First-principles data

| Crystal | Space group | Method | Bulk modulus [GPa] |
|---|---|---|---|
| Ti-W-Ni-Al compound TiWNi3Al3 | R3m | SevenNet-l3i5 (machine-learned potential) | 171 |